Simulation summary

r2SCAN+rVV10 predicts that an anatase-type TiO2–SiO2 superlattice with (100) stacking (fully relaxed P21/m cell, repeat of 1 + 1 cation layers) (remark: not checked against measurements) has a share of O in the valence band edge of 0.94, a share of Ti in the valence band edge of 0.06 and a share of Ti in the conduction band edge of 0.98.
r2SCAN+rVV10 predicts that TiO2:F (rutile, 4 F_O + 1 V_Ti in 8 f.u.) (lowest in energy of the arrangements tried, relaxed to σ_ij = 0, C2/m space group) (remark: not checked against measurements) has a share of O in the valence band edge of 0.92, a share of F in the valence band edge of 0.05, a share of Ti in the conduction band edge of 0.94 and a share of O in the conduction band edge of 0.05.
r2SCAN+rVV10 predicts that perovskite NdGaO3 (stress-free, space group Pnma) (remark: not checked against measurements; 4f levels left out) has a share of O in the valence band edge of 0.93, a share of Nd in the valence band edge of 0.06, a share of Ga in the conduction band edge of 0.70 and a share of O in the conduction band edge of 0.26.
r2SCAN+rVV10 gives Si-doped CaTiO3 perovskite (1 Si replacing Ti per 8 f.u.) (space group P-1, zero stress) (remark: not checked against measurements) a share of O in the valence band edge of 0.95, a share of Ti in the conduction band edge of 0.94 and a share of O in the conduction band edge of 0.05.
r2SCAN+rVV10 gives rutile TiO2 ((100) film strained 25% of the way to the lattice of MoO2, space group Pnnm) (remark: not checked against measurements) a share of O in the valence band edge of 0.95, a share of Ti in the valence band edge of 0.05 and a share of Ti in the conduction band edge of 0.96.
r2SCAN+rVV10 gives the anatase polymorph of TiO2 doped substitutionally with 1 In (for Ti) and interstitially with 1 H per 8 formula units (stress-free Cm structure, most stable atomic arrangement found) (remark: not checked against measurements) a share of O in the valence band edge of 0.96 and a share of Ti in the conduction band edge of 0.98.
r2SCAN+rVV10 gives TiO2 in the rutile structure ((111)-oriented film under +0.5% biaxial strain, space group C2/c) (remark: not checked against measurements; its symmetry isn't settled) a share of O in the valence band edge of 0.96 and a share of Ti in the conduction band edge of 0.96.
r2SCAN+rVV10 predicts that rutile TiO2 ((110) film strained 25% of the way to the lattice of SnO2, space group Imma) (remark: not checked against measurements; its symmetry isn't settled) has a share of O in the valence band edge of 0.98 and a share of Ti in the conduction band edge of 0.97.